DFT results

Formula	Symmetry	Theory	Remark	top zone-centre optical mode [1/cm]
Ca4Ga2Al	R-3m	SevenNet-0 (machine-learned potential)	without LO-TO splitting	195